[HSE06 on r2SCAN geometries] a-InGaZnO4 at a low density of 5.24 g/cm³, O atom (bonded to 1 In, 1 Ga and 2 Zn; to 1 Ga and 2 Zn without the defect; 2.15 Å from the defect) at an O vacancy (charge 0; the missing O was bonded to 2 Ga and 1 Zn; nearest metals Ga at 1.5 Å, Ga at 1.6 Å, Zn at 1.9 Å, Zn at 3.1 Å and Ga at 3.7 Å) (remark: such values missed their lab check; a learned potential made the glass): ¹⁷O quadrupolar coupling constant C_Q = 3.26 MHz